DFT results

Task: estimate the HSE06 hybrid DFT result for the (001) surface plane of tetragonal AgMg2AlSe4 (space group I-42m) (terminated by half a plane of Mg, with 2 Se beneath, from the bulk band edges).
Answer: VBM depth below vacuum 7.53 eV

Q: What does r2SCAN meta-GGA give for a small hole polaron in perovskite lanthanum rhodate (remark: no self-trapped carrier was found)?
A: The E_trap is 0.00 eV.